First-principles data

Mo1 Nb1 Si6 W1 [Imm2], at 4 gigapascals by GGA-PBEsol -> N(E) within ~0.2 eV of EF 0.248 states/eV per atom
ordered AlP0.5As0.5 [P-4m2] by GGA-PBE -> mean atomic volume 22.2 A^3/atom
β-Zn2V2O7 [C2/m], (010) in-plane biaxial strain of +3% by GGA-PBEsol -> calculated min. direct gap 2.252 eV
Ba1 O1 S1 Zn1 [Cmcm], -1% strain applied along the [100] axis by MACE-MPA-0 (machine-learned potential) -> E(ε) − E(0) 0.569 meV/atom, σ (uniaxial, tension positive) -0.893 GPa